Simulation summary

compound	symmetry	functional	result
In2S3	C2/m	r2SCAN + spin-orbit coupling	spin splitting ΔE_VB 0.00 meV; valence-band spin-splitting strength α_v 0.00 eV Å; SOC-induced conduction-band spin splitting 0.00 meV; CB spin-splitting coefficient α 0.00 eV Å
K2ScAlO4	I-4, #82	r2SCAN + spin-orbit coupling	spin splitting ΔE_VB 0.00 meV; SOC-induced conduction-band spin splitting 0.00 meV
Ba4H4ICl3	P4mm	r2SCAN + spin-orbit coupling	spin splitting ΔE_VB 0.00 meV; SOC-induced conduction-band spin splitting 0.00 meV
C8H30N4O12P4	P-1, #2	r2SCAN + spin-orbit coupling	spin splitting ΔE_VB 0.00 meV; valence-band spin-splitting strength α_v 0.00 eV Å; SOC-induced conduction-band spin splitting 0.00 meV; CB spin-splitting coefficient α 0.00 eV Å
C11H9ClN2	P-1	r2SCAN + spin-orbit coupling	spin splitting ΔE_VB 0.00 meV; valence-band spin-splitting strength α_v 0.00 eV Å; SOC-induced conduction-band spin splitting 0.00 meV; CB spin-splitting coefficient α 0.00 eV Å
MgCuP	Pnma, #62	r2SCAN + spin-orbit coupling	spin splitting ΔE_VB 0.00 meV; valence-band spin-splitting strength α_v 0.00 eV Å; SOC-induced conduction-band spin splitting 0.00 meV; CB spin-splitting coefficient α 0.00 eV Å
NaLiRhF5	C2/c, #15	r2SCAN + spin-orbit coupling	spin splitting ΔE_VB 0.00 meV; valence-band spin-splitting strength α_v 0.00 eV Å; SOC-induced conduction-band spin splitting 0.00 meV; CB spin-splitting coefficient α 0.00 eV Å
C2H2O4Pb	P212121, #19	r2SCAN + spin-orbit coupling	spin splitting ΔE_VB 0.00 meV; SOC-induced conduction-band spin splitting 92 meV